{"compound": "TiHfO₄", "space_group": "Cmmm, no. 65", "system": "-1.6% (001) biaxial strain", "method": "GLLB-SC", "directional harmonic mean hole mass ⟨1/m_h*⟩⁻¹ [m₀]": 2.069}
{"compound": "Cu₄InBi", "space_group": "P6̄m2, no. 187", "method": "PET-OMat-S (machine-learned potential)", "lowest q = 0 optical phonon frequency ν_opt (minus sign if imaginary) [cm^-1]": -51.15}
{"compound": "Al5PAs4", "space_group": "R3m", "method": "r²SCAN", "calculated electronic band gap [eV]": 1.73}
{"compound": "Mg₄Co₃Ni₅", "space_group": "P6₃/mmc, no. 194", "method": "PBE", "enthalpy of formation [eV per atom]": -0.15}